Crystal & Space group & Method & Remark & ΔEf [eV/atom] \\
\hline
NbS8SnTi2 & C2, #5 & r2SCAN+D3(BJ) & - & -1.20 \\
Ge2NiPtSi2Zr4 & Cm, #8 & PET-OMat-S (machine-learned potential) & - & -0.93 \\
VNi6Ge6 & P6/mmm & PET-OMat-S (machine-learned potential) & - & -0.23 \\
S3TeW2 & P2/m, #10 & rev-vdW-DF2 & - & -0.71 \\
Cu4La3Ru2 & C2/m, #12 & MACE-MPA-0 (machine-learned potential) & - & -0.13 \\
Hf4Ni3PdTi4 & Pm, #6 & HSE06 & doubtful: it includes the strain energy of another functional's geometry & -0.35 \\
AuCu4HgS8Sb2 & Amm2, #38 & TM & doubtful: it includes the strain energy of another functional's geometry & -0.09 \\
CuPd3Pt2 & P4/mmm, #123 & PET-OMat-S (machine-learned potential) & - & -0.07 \\